We ran r2SCAN+rVV10 on the band of the bend of OH bonded to Hf and Si (the lower in wavenumber of 2 such; one mode per cell) at the reacting site after the step (O)2HfCl2* + H2O → (O)2HfCl(OH)* + HCl (earlier: HfCl4 binds at O-H and loses Cl as HCl, then the grafted group loses Cl as HCl to another O-H) on SiO2 (amorphous, surface OH: 4.1 nm⁻²) (cell area 1.5 nm²) (remark: such values missed their lab check in r2SCAN+rVV10; one small patch, and a learned potential made the glass; the product may have lower forms; less sure, as it couples to atoms that were held) and found that its harmonic wavenumber is 511 cm-1 and its harmonic wavenumber with D in place of H is 386 cm-1.
When the reaction SiH2Cl2(g) + NH2* → NH(SiH2Cl)* + HCl(g) (exchange with a surface group; the molecule's Si atom gives one of its own H atoms to the leaving group, and takes the surface's) at a surface Al atom on otherwise H-covered AlN(0001) (H on three top atoms in four, a neighbouring Al bears H, 1.00 nm² cell) is calculated with r2SCAN+rVV10 (remark: the surface rearranged as it relaxed), the change in the cell's outward dipole (after the step, with any gaseous product gone, from the surface before the step) is 0.15 e Å.
We ran GGA-PBEsol on Bi cluster with 3 atoms on Rh(111) (most stable flat-lying geometry) and found that its shortest Bi-Bi distance within the cluster is 3.52 Å, its shortest distance to a surface Rh atom is 2.63 Å, its net Bader charge on the cluster is 1.22 e, its net Hirshfeld spin moment on the cluster is 0.0 μB and its adhesion energy against the free cluster frozen in this shape (positive if bound) is 12.17 eV.
When CH3C(CH)CH3(ads) → CH3C(C)CH3(ads) + H(ads) on Si-terminated Mo5Si3(110) is calculated with harmonic transition-state theory on rev-vdW-DF2 (remark: this method missed its lab check on barriers), the log10 of the forward rate constant in s⁻¹ (200 °C) is 7.2, the log10 of the forward rate constant in s⁻¹ (300 °C) is 8.4, the log10 of the forward rate constant in s⁻¹ (400 °C) is 9.2 and the log10 of the backward rate constant in s⁻¹ (300 °C, per site at unit coverages) is 4.8.
When Pt substituting for Al (Pt_{Al}) in α-aluminum oxide (charge +2, spin 1/2, about C1 symmetry, nucleus: O with 4 Al at 1.85 to 2.00 Å, 3.49 Å from the atom with the most spin) is calculated with r2SCAN on HSE06 geometries (remark: in a test radical the isotropic part was over 25% off the all-electron value), the isotropic ¹⁷O hyperfine coupling a is -5.08 MHz and the axial ¹⁷O hyperfine coupling b (A∥ = a + 2b) is -6.67 MHz.
We ran LAK on r2SCAN geometries on Fd-3m diamond doped to a level of 5.5×10²¹/cm³ by replacing 3.12% of its C with Ga (neutral dopants in a periodic supercell, undoped r2SCAN lattice parameters, without SOC) (remark: not checked against measurements; its carriers are neither clearly free nor bound; the valence band edge is ill-defined) and found that its mean energy of the Ga p level in the valence band (above the valence band edge) is -0.40 eV, its bottom of the Ga p level in the valence band (above the valence band edge) is -0.66 eV, its top of the Ga p level in the valence band (above the valence band edge) is -0.04 eV, its filling of the Ga p level in the valence band is 100 % and its share on Ga of the Ga p level in the valence band is 28 %.
When Ni substituting for In (Ni_{In}) in bixbyite indium(III) oxide [Ia-3] (S6 In site, charge state -1, 2 unpaired electrons, phonon scattering by free carriers neglected, 1e20 cm⁻³ defects) is calculated with PBEsol (partly with r2SCAN force constants) + T-matrix and Boltzmann transport (remark: the same calculation in r2SCAN missed its lab check on dopants that give free carriers; the defect's scattering is probably a little low; leaves out scattering by the defect's spin or reorientation), the mean phonon-defect scattering rate (0.5 THz) is 0.0094 ns⁻¹, the mean phonon-defect scattering rate (1 THz) is 0.14 ns⁻¹, the mean phonon-defect scattering rate (1.5 THz) is 0.74 ns⁻¹, the mean phonon-defect scattering rate (2 THz) is 2.5 ns⁻¹, the mean phonon-defect scattering rate (3 THz) is 25 ns⁻¹ and the mean phonon-defect scattering rate (4 THz) is 40 ns⁻¹.
When the O–Sn complex (O_{As}–Sn_{Ga}) in zinc blende gallium(III) arsenide (charge +1, spin 1/2, about C3v symmetry, nucleus: As with 4 Ga at 2.44 to 2.46 Å, 4.81 Å from the atom with the most spin, mean of 3 alike) is calculated with DD-PBE0 on HSE06 geometries (remark: this charge is never the stable one), the net spin on the atom (in its Voronoi cell) is 0.001 electrons.
When the transition state for F penetration into the Cu(111) surface (the weakest-bound atom of a 5.9 F atoms/nm² adlayer (3 per cell), others kept on the surface, between its most stable site within 2.15 Å below the surface and that 2.15–4.3 Å deep) is calculated with rev-vdW-DF2 (remark: rough, as the saddle is mainly a motion of other atoms; the saddle leads to a state with a displaced host atom), the vibrational frequency of F in the fixed host (lower of two modes across the path) is 203 cm⁻¹ and the vibrational frequency of F in the fixed host (higher of two modes across the path) is 314 cm⁻¹.
We ran RPBE on an individual Mn adatom at the Re(0001) B-step with triangular microfacets and found that its energy at the step's foot relative to the terrace is -0.400 eV.
When Co substituting for Ti (Co_{Ti}) in rutile titania [P42/mnm] (charge -1, spin 2, about D2h symmetry, nucleus: Co with 6 O at 1.97 to 2.01 Å, part of the defect and with the most spin) is calculated with HSE (remark: not checked against measurements; the ground state is unsure), the quadrupole coupling eQVzz/h of ⁵⁹Co is 220 MHz and the field-gradient asymmetry η is 0.19.
We ran RPBE on an O dangling bond (backed by one Si) near the interface of amorphous SiO2 on monolayer MoS2 (1.6 Å into the amorphous SiO2 from interface 1, total charge 0, reaction: O-H + H′2 → O-H′ + HH′) (remark: one path at one site in one model; the same calculation in HSE06 missed its lab check) and found that its forward barrier is 2.07 eV, its reverse barrier is 2.07 eV and its reaction energy (final less initial state) is 0.00 eV.
When the reaction Cu(acac)2 → Cu(acac)* + acac* (dissociative adsorption) on pristine Co(0001) surface (0.84 nm² surface cell) is calculated with r2SCAN+rVV10 (remark: this method missed its lab check on barriers; a barrierless path may exist; a higher saddle may lie on the way; crowded by its periodic images; the saddle covers only a later part of the step; the saddle covers only part of the step), the reverse barrier is 0.63 eV.
We ran PBEsol on r2SCAN geometries on K substituting for Mo (K_{Mo}) in molybdenum mononitride (MoN) [Pnma] (remark: not checked against measurements; the perfect host can distort, which makes this less sure) and found that its solution energy (against bulk K and bulk Mo) is 4.24 eV.
When the Ag–Sn complex (Ag_{Zn}–Sn_{Zn}) in wurtzite zinc(II) oxide (charge +1, atom: Ag with 4 O at 2.19 to 2.53 Å, part of the defect) is calculated with HSE06 ΔSCF on r2SCAN geometries (remark: such values missed their lab check, which had only other elements), the core-level Ag 3d binding-energy shift (relative to Ag on Zn's site at charge -1) is 1.06 eV.
We ran HSE06 on r2SCAN geometries on an In atom (neighbours O at 2.09, 2.18, 2.27, 2.28 and 2.38 Å; H at 1.79 Å; nearest metal Zn at 2.95 Å; 1.79 Å from the defect) at an O vacancy with one H 3.0 Å away (charge -1; as H on metal; the missing O was bonded to 1 Ga and 2 Zn; the metals nearest to the vacant site are Ga at 1.6 Å, Zn at 1.7 Å, Zn at 2.0 Å, Zn at 3.0 Å and Zn at 3.2 Å) in amorphous In-Ga-Zn oxide (In:Ga:Zn = 5:1:3) (remark: such values missed their lab check, which had only other elements; a learned potential made the glass; it may ionize in a larger cell; metals trap two of the electrons, and in HSE06 such forms are almost never as stable as charge +1) and found that its quadrupole coupling C_Q of ¹¹⁵In is -354 MHz and its field-gradient asymmetry η is 0.61.
When the reaction Mg(Me2amd)* + F* + H(Me2amd)(g) → Mg(Me2amd)2* + HF(g) (Me2amd = N,N'-dimethylacetamidinate) at a top Mg atom (originally bonded to 5 F) on MgF2(110) (1.58 nm² cell) is calculated with ωB97M-V//r2SCAN+rVV10 (remark: not checked against measurements; a state may be metastable; crowded by its periodic images), the reaction energy of the ligand's uptake is 1.72 eV.
We ran r²SCAN on a Ga atom (bonded to 4 O; 3.30 Å from the defect) at an O vacancy (charge +2; the missing O was bonded to 1 In, 1 Ga and 1 Zn; nearest metals In at 2.1 Å, Ga at 2.1 Å, Zn at 2.4 Å, In at 3.2 Å and Ga at 3.3 Å) in amorphous In-Ga-Zn oxide (In:Ga:Zn = 3:1:1) (remark: such values missed their lab check; a learned potential made the glass) and found that its quadrupole coupling C_Q of ⁷¹Ga is 14.7 MHz and its field-gradient asymmetry η is 0.73.
We ran r2SCAN+rVV10 on a free-standing (111) film of 6 cation layers cut from polar orthorhombic (Pca21) ZrO2 (polar axis c, with 1 × (OH⁻ added on the positive face and H⁺ added on the negative face), doped with 1 Sr for Zr and 1 O vacancy per 46 Å² cell, dopants in the middle layers) (remark: not checked against measurements; the doped film is only metastable) and found that its mean effective coordination number of Sr is 7.6, its mean bond length of Sr is 2.494 Å, its mean Bader charge of Sr is 1.60 e, its shortest distance from Sr to O vacancy is 4.13 Å and its mean change in the bond vectors far from the dopants is 0.04 Å.
We ran HSE on gallium interstitial near the heterointerface of an amorphous HfO2 film on amorphous InGaZn4O7 (0.1 Å inside a-HfO2 from interface 2, O coordination number 5 (q = +3) and 5 (q = +1)) (remark: one site in one model) and found that its net spin moment (charge state +2) is 1 μB, its length of the Ga atom's shortest bond, to O (charge state +2) is 1.826 Å, its intrinsic atomic orbital (IAO) charge of the Ga atom (charge state +2) is 0.76 e and its largest Hirshfeld spin of one atom, on Ga (charge state +2) is 0.33 μB.
When Pt on C's site in Mo2C [Pbcn] (rich limits set by the pure elements or spontaneous vacancies, ignoring other compounds) is calculated with PBEsol on r2SCAN geometries (remark: not checked against measurements), the solution energy (Mo-rich, Pt from bulk Pt) is 4.83 eV and the solution energy (C-rich, Pt from bulk Pt) is 5.44 eV.
We ran r²SCAN on an O atom (bonded to 4 In; 2.98 Å from the defect) at an O vacancy (charge 0; the missing O was bonded to 3 In; nearest metals In at 1.6 Å, In at 1.8 Å, In at 2.3 Å, Ga at 3.6 Å and In at 3.8 Å) in indium gallium oxide (amorphous, 3 In per 1 Ga) (remark: such values missed their lab check; a learned potential made the glass) and found that its quadrupole coupling C_Q of ¹⁷O is 0.89 MHz and its field-gradient asymmetry η is 0.35.
When Cr substituting for Ti (Cr_{Ti}) in antiferrodistortive STO (total spin moment of 1 μB in the +1 charge state and 2 μB in the 0 charge state) is calculated with HISS (remark: depends on the cell's size; may include a distortion of the host itself; such values missed their lab check), the emission width at 0 K (electron capture at charge +1) is 0.58 eV.
When Cl at a vacancy of Cu near Cu on Al's site in Al3Cu2 [P-3m1] (substituting one 2d Al atom) is calculated with r²SCAN (remark: not checked against measurements), the formation energy relative to that of off-center Cl on Al's site, at the 2d Al site is -0.17 eV.